## LaAuBi2 [P4/nmm], Y substituting for La, 1 in 8
HSE results
density of states within about 0.4 eV of the Fermi level: 0.304 states/eV per atom

## 1T'-TaTe2 [C2/m], Sn incorporated on the Te sublattice (site 1 of 3), doped with 2.78% tin
v2-sregTM results
density of states within about 0.4 eV of the Fermi level: 0.416 states/eV per atom

## SnTaTi2 [P42/mmc], neutral Ta on the Sn site, 32-atom supercell
HISS results
density of states within about 0.4 eV of the Fermi level: 0.853 states/eV per atom

## Sn2Mg [R32], Zn incorporated on the Mg sublattice, substitution level 1/8
DFT-LDA results
remark: doubtful
density of states within about 0.4 eV of the Fermi level: 0.413 states/eV per atom